Calculated properties

BiLi₂NbO₆ (R3̄, No. 148), (112̄0) face, film thickness 10.5 Å | GGA-PBEsol (remark: doubtful: it includes the strain energy of another functional's geometry) | surface energy 1.01 J/m2
ordered CoGe₀.₂₅Si₀.₇₅ (R3, No. 146), V_{Co}× (next to 6 Co, 1 Ge and 6 Si), 32-atom supercell, elemental reference states | PET-OMat-S (machine-learned potential) | formation energy 1.39 eV